Calculations on LuNbO₄ in #4 with HSE06@PBE yield a computed band-gap energy of 4.91 eV.

With r2SCAN meta-GGA, we obtain for TiNbCu₄ in #38 (biaxial ε∥ = -0.5%, (001) plane) a computed band-gap energy of 0.00 eV.

Calculations on Cs₂SnCdCl₆ in #123 (in the Cs₂SnGeCl₆ lattice) with WC yield a computed band-gap energy of 0.00 eV.

With GGA-PBE, we obtain for Mg₂PBr in #156 ((0001) biaxial strain, ε∥ = -3.6%, ε⊥ = 0) a computed band-gap energy of 1.67 eV.